First-principles data

* amorphous InGaZnO4 of low density (5.24 g/cm³), O atom (bonded to 3 In; 3.98 Å from the defect) at interstitial H (charge -1; as H on metal; nearest metals Ga at 1.6 Å, In at 2.7 Å, Ga at 2.7 Å, Ga at 2.9 Å and Zn at 2.9 Å): HSE06 on r2SCAN geometries (remark: such values missed their lab check; a learned potential made the glass; usually not the lowest form at this charge) ¹⁷O quadrupolar coupling constant C_Q 5.40 MHz